Computed values

formula  symmetry  system  theory  remark  minimum first-shell distance around Hg [Å]  distance from Hg to its farthest first-shell neighbor [Å]
C2H6Hg2O6S2  No. 15  P = 6 GPa  r2SCAN+D3(BJ)  doubtful  2.294  2.294
Pb2HgO2Cl2  C2/m  +2.4% biaxial strain in the (010) plane, other dimensions held  r2SCAN+rVV10  doubtful: two programs disagree under rev-vdW-DF2  2.070  2.070
Hg2PbBi5  No. 8  -  PBEsol  -  3.037  3.852